Sn$_2$BaGe$_2$ (100) surface [I4/mmm, No. 139], 7.4 Å film by mBEEF => work function 3.71 eV